## AgCu3In [P-1, no. 2], (001) face, 12.1 Å film
HSEsol results
computed E_gap: 0.00 eV